| Compound | Symmetry | Theory | Result |
|---|---|---|---|
| Ba2GeS5 | Cm | r²SCAN+rVV10 | effective electron mass at 10° to the c direction 0.51 m_0; b-axis electron effective mass 1.3 m_0; me* (10° from a*) 2.7 m_0 |
| Rh2SiZn2 | P4/mbm | DFT-r2SCAN | average Bader volume per Rh atom 18.2 Å³; average Bader volume per Zn atom 12.4 Å³; average Bader volume per Si atom 11.4 Å³ |
| O6OsRuSr | P312 | DFT-r2SCAN | electron effective mass for density of states calculations 3.7 m_0; effective conduction band density of states (300 K) 1.8e+20 cm⁻³; energy separation to the next conduction band of the same spin 0.14 eV; separation between the spin-up and spin-down conduction band minima 0.46 eV; hole effective mass mh* 0.89 m_0; hole DOS mass mdh 0.95 m_0 |
| Ti6Mo2Zn | C2/m | DFT-r2SCAN | EFG Vzz (Mo) 4.43 ×10²¹ V/m²; η of the EFG at Mo 0.95; Mo NQCC (absolute value) 2.35 MHz; position of the highest-frequency peak in the molybdenum NQR spectrum 0.628 MHz; EFG Vzz (Zn) 1.15 ×10²¹ V/m²; η of the EFG at Zn 0.81 |
| Mg3Mo2Al18 | Fd-3m | DFT-r2SCAN | position of the reflectivity dip 520 nm; reflectivity at the dip 65 % |
| Sc2Pd2Au | C2/c | DFT-r2SCAN | Re εr at 633 nm wavelength -0.22; dielectric loss factor ε″ at 633 nm wavelength 15 |
| L21 Au2InLa | - | DFT-r2SCAN | E_form -0.76 eV atom⁻¹ |
| Ga2HfNi3 | P63/mmc | DFT-r2SCAN | Hf 5d projected DOS at the Fermi level (states/eV per Hf atom) 0.82; Ni 3d projected DOS at the Fermi level (states/eV per Ni atom) 0.68; Ga 4s projected DOS at the Fermi level (states/eV per Ga atom) 0.045; Ga 4p projected DOS at the Fermi level (states/eV per Ga atom) 0.34 |